Computed values

Task: estimate the rev-vdW-DF2 result for the sublimation 1/2 Al2(C17H32N3)2(OMe)2(Me)2(s) → AlC19H38N3O(g) (C17H32N3 has SMILES CCN(CC)C(=NC1CCCCC1)[N-]C1CCCCC1) (molecular crystal, SG C2/c, 2 f.u./primitive cell) (remark: this method missed its lab check on differences between like compounds).
Answer: zero-point energy difference (gas − solid) -5.5 kJ mol⁻¹

Task: estimate the rev-vdW-DF2 result for the sublimation Ga2(C5H4N)2(Me)4(s) → Ga2(C5H4N)2(Me)4(g) (C5H4N has SMILES [c-]1ccccn1) (ordered model of a disordered molecular solid, C2/c symmetry, primitive-cell Z = 4) (remark: this method missed its lab check on differences between like compounds).
Answer: zero-point energy difference (gas − solid) -2.8 kJ mol⁻¹

Task: estimate the rev-vdW-DF2 result for Lu(iPr-guan)3 in the solid state (hypothetical molecular crystal built by substitution into the Er analogue's structure, P-1, 2 f.u. per primitive cell) (remark: this method missed its lab check on differences between like compounds).
Answer: zero-point energy difference (gas − solid) -4.2 kJ mol⁻¹